DFT results

r2SCAN+rVV10 run on rhombohedral Ga5P3AsSb (R3m, #160) finished: volume per atom = 22 Å3/atom
DFT-PBEsol run on tetragonal Sc2NiAl (P4/mmm, #123) finished: volume per atom = 17 Å3/atom